Computed values

We ran DFT-r2SCAN on a Ga atom (bonded to 4 O; to 5 O without the defect; 2.34 Å from the defect) at an O vacancy with one H 2.8 Å away (charge -1; as H on metal; the missing O was bonded to 3 Ga; the metals nearest to the vacant site are Ga at 1.5 Å, Ga at 1.6 Å, Ga at 2.3 Å, Ga at 2.9 Å and Ga at 3.1 Å) in non-crystalline Ga-Zn oxide of metal composition Ga:Zn = 5:1 (remark: such values missed their lab check; a learned potential made the glass; metals trap two of the electrons) and found that its nuclear quadrupole coupling constant C_Q of ⁷¹Ga is 24.0 MHz and its asymmetry η_Q of the quadrupole coupling tensor is 0.86.